IrPt intermetallic in I4₁/amd / DFT (r2SCAN) / density of states within about 0.2 eV of the Fermi level 1.114 states/eV per atom / mean Fermi velocity 4.549 10⁵ m/s / shear modulus (Hill average) 144.3 GPa / Young's modulus (Hill average) 377.2 GPa / elastic constant C11 481.6 GPa / elastic constant C12 250.9 GPa
Ba₅AuZn₄ intermetallic in P4/mmm, +0.75% uniaxial strain parallel to [100] / AM05 / density of states within about 0.2 eV of the Fermi level 0.806 states/eV per atom
indium gold antimonide (In₃AuSb₄) in P4/mmm / MS-B86bl / density of states within about 0.2 eV of the Fermi level 0.512 states/eV per atom
VAu intermetallic in P4/mmm, under uniaxial strain of +3% in the [001] direction, other dimensions fixed / PBEsol+SOC / density of states within about 0.2 eV of the Fermi level 1.266 states/eV per atom / mean Fermi velocity 3.293 10⁵ m/s
MnAu₆Ag₂ intermetallic in C2/m, (100) in-plane biaxial strain of -1.2% / DFT-PBEsol / density of states within about 0.2 eV of the Fermi level 0.298 states/eV per atom / spin polarisation near the Fermi level -3.59 % / largest spin moment on one atom 4.056 μB / energy relative to the unstrained cell 2.788 meV/atom / mean in-plane stress, positive in tension -2.162 GPa
SrAu₂Sn₂ intermetallic in P4/nmm / N12 (remark: doubtful) / density of states within about 0.2 eV of the Fermi level 0.434 states/eV per atom
TiNiCu2 in P4/nmm / MS1 / density of states within about 0.2 eV of the Fermi level 0.432 states/eV per atom
strontium nickel germanide (SrNiGe₃) in I4mm / DFT-PBEsol / density of states within about 0.2 eV of the Fermi level 0.344 states/eV per atom